Simulation summary

We ran CAM-B3LYP on KNa2TlBrCl3 [Pm] (+3% biaxial strain in the (001) plane) and found that its lowest ω_opt(Γ) (< 0 if imaginary) is 43.79 cm^-1.